parawollastonite (CaSiO$_{3}$) was studied in r²SCAN shifted to the HSE06 gap, where its static refractive index n(0) equals 1.62, its ε$_{inf}$ equals 2.63, its n at 589 nm equals 1.63, its optical birefringence (λ → ∞) equals 0.011, its optical birefringence at 589 nm equals 0.012 and its Abbe number (ν$_{d}$) equals 69. As measured, it has a refractive index of 1.63 (wollastonite, monoclinic, at 589 nm, mean index, natural mineral) and a size of the birefringence of 0.015 (wollastonite, monoclinic, at 589 nm, mean value, natural mineral).

AuTa$_{2}$F$_{12}$ (P-1) was studied in r²SCAN+rVV10 shifted to the HSE06 gap, where its static refractive index n(0) equals 1.59, its ε$_{inf}$ equals 2.54, its n at 589 nm equals 1.61, its optical birefringence (λ → ∞) equals 0.064, its optical birefringence at 589 nm equals 0.071 and its Abbe number (ν$_{d}$) equals 53.

ULa2Ba3P6 (C2/m, no. 12) was studied in r²SCAN+rVV10 shifted to the HSE06 gap, where its static refractive index n(0) equals 3.35, its ε$_{inf}$ equals 11.2, its n at 589 nm equals 3.54, its optical birefringence (λ → ∞) equals 0.142, its optical birefringence at 589 nm equals 0.467 and its direct-transition absorption onset at α = 1 × 10⁴ cm⁻¹ equals 1.19 eV.

Within r²SCAN+U shifted to the HSE06 gap, KCrUO$_{6}$ (P2$_{1}$/c) is found to have a static refractive index n(0) of 1.95, an ε$_{inf}$ of 3.80, a n at 589 nm of 2.01, an optical birefringence (λ → ∞) of 0.113, an optical birefringence at 589 nm of 0.101 and an Abbe number (ν$_{d}$) of 20.

Sr$_{2}$SeAt$_{2}$ (P-3m1) was studied in r²SCAN shifted to the HSE06 gap+SOC, where its static refractive index n(0) equals 2.14, its ε$_{inf}$ equals 4.56, its n at 589 nm equals 2.26, its optical birefringence (λ → ∞) equals 0.012, its optical birefringence at 589 nm equals 0.017 and its Abbe number (ν$_{d}$) equals 11.

Within r²SCAN shifted to the HSE06 gap, Li$_{2}$GeSeS$_{2}$ (Cmc2$_{1}$) is found to have a static refractive index n(0) of 2.19, an ε$_{inf}$ of 4.78, a n at 589 nm of 2.29, an optical birefringence (λ → ∞) of 0.075, an optical birefringence at 589 nm of 0.109 and an Abbe number (ν$_{d}$) of 15.

SiSeS (C2/m) was studied in r²SCAN+rVV10 shifted to the HSE06 gap, where its static refractive index n(0) equals 2.17, its ε$_{inf}$ equals 4.73, its n at 589 nm equals 2.25, its optical birefringence (λ → ∞) equals 0.286, its optical birefringence at 589 nm equals 0.319 and its Abbe number (ν$_{d}$) equals 21.

FrRb2F3 (Immm) was studied in r²SCAN shifted to the HSE06 gap, where its static refractive index n(0) equals 1.50, its ε$_{inf}$ equals 2.24, its n at 589 nm equals 1.51, its optical birefringence (λ → ∞) equals 0.005, its optical birefringence at 589 nm equals 0.005 and its Abbe number (ν$_{d}$) equals 79.